| formula | symmetry | case | theory | result |
|---|---|---|---|---|
| O4 Sr1 W1 | C2/c | substitutional Ge on the W site (Ge_W), 1 out of 4 | mBEEF | net spin magnetisation per cell 2 μB; maximum local spin moment 0.620 μB |
| C1 Ru2 Y1 Zn2 | P4/mmm | - | DFT-HSE06 | formation energy from the elements -0.35 eV per atom |